| Compound | Space group | System | Functional | Remark | Result |
|---|---|---|---|---|---|
| (110)-oriented tetragonal Cu4Au surface | I4/m | 16.5 Å thick | r²SCAN+SOC | - | work function Φ 4.29 eV |
| monoclinic Al2Zr2Hf2C5 | Cm | Fe substitutional on Al (4-fold site), 1 of 6 replaced | TPSS | doubtful: it includes the strain energy of another functional's geometry | energy of substitution 1.71 eV |